DFT results

r²SCAN run on YbPtSi (space group Pnma) (remark: metallic, and in good metals electrons carry most of the heat) finished: bulk-to-shear modulus ratio = 2.47, longitudinal sound velocity = 4.01 km s⁻¹, transverse sound velocity = 2.06 km s⁻¹, Debye sound velocity vD = 2.31 km s⁻¹, θ_Debye = 261 K, κL,min = 0.65 W/m-K
r²SCAN run on Ba2TmNbO6 (space group Fm-3m) finished: oxygen 2p occupation number per atom = 5.1, occupied O 2p band center relative to the valence band maximum = -1.69 eV
r²SCAN run on EuZrS3 (space group Pnma) finished: density of states at the Fermi level = 0.45 per eV per atom
r2SCAN+U run on BaFe2(P2O7)2 (space group P-1) finished: K0 = 57 GPa
r2SCAN shifted to the HSE06 gap run on BaCr2H6 (space group Cmmm) finished: n (E ∥ a, λ = 589 nm) = 3.37, refractive index along the b axis at 589 nm = 2.73, RI at 589 nm (along c) = 2.32
r2SCAN+rVV10 run on K2ZnSnTe4 (space group I-42m) finished: me* = 0.32 m_0
r2SCAN+rVV10 run on La8P3S5 (space group R-3m) finished: ratio of absorption cross-section to particle volume for a small sphere suspended in water at wavelengths of 400 to 700 nm = 10 μm²/μm³, ratio of absorption cross-section to particle volume for a small sphere suspended in water at wavelengths of 700 to 1350 nm = 32 μm²/μm³
r2SCAN+U run on Pb2V3O9 (space group P1) finished: energy above the ground-state hull = 2 meV/atom, density = 6.18 g/cm3, formation enthalpy with spin-orbit coupling = -2.128 eV/atom
r²SCAN run on Sc3ZrZn2 (space group P4/mmm) (remark: metallic, and in good metals electrons carry most of the heat) finished: bulk-to-shear modulus ratio = 1.81, longitudinal sound velocity = 5.25 km s⁻¹, transverse sound velocity = 2.96 km s⁻¹, Debye sound velocity vD = 3.29 km s⁻¹, θ_Debye = 359 K, κL,min = 0.83 W/m-K
r²SCAN run on Hf4MnN2 (space group Cmcm) finished: EFG Vzz (Mn) = 2.92 ×10²¹ V/m², asymmetry parameter η of the Mn EFG tensor = 0.63, Mn quadrupolar coupling constant CQ (absolute value) = 23.3 MHz, highest ν_NQR(Mn) = 6.55 MHz, EFG Vzz (N) = 0.67 ×10²¹ V/m², asymmetry parameter η of the N EFG tensor = 0.82
r²SCAN run on Sc6SiS5 (space group C2/m) finished: EFG Vzz (Si) = 0.12 ×10²¹ V/m², asymmetry parameter η of the Si EFG tensor = 0.70
r²SCAN run on SrRh2SiP (space group I4mm) finished: EFG Vzz (Si) = 3.18 ×10²¹ V/m², asymmetry parameter η of the Si EFG tensor = 0.00, EFG Vzz (P) = 2.51 ×10²¹ V/m², asymmetry parameter η of the P EFG tensor = 0.00
r2SCAN+rVV10 run on C20H20I3N4O2Re (space group P-1) finished: mean atomic volume = 12.5 Å³/atom
r²SCAN run on GdCuS2 (space group P21/c) finished: nearest-neighbour Cu–S distance = 2.30 angstrom, nearest-neighbour Gd–S distance = 2.78 angstrom
r2SCAN+U run on TlMnZrF7 (space group Cmcm) finished: me* = 1.60 m_0
r2SCAN+U run on Rb2InWF6 (space group Fm-3m) finished: electron effective mass for density of states calculations = 6.6 m_0, effective density of states for electrons at T = 300 K = 4.2e+20 cm⁻³, splitting between the lowest CB and the next like-spin CB = 0.11 eV, density-of-states mass md* for holes = 36 m_0, effective valence band density of states (300 K) = 5.3e+21 cm⁻³, VB1–VB2 splitting in the spin channel of the VBM = 0.00 eV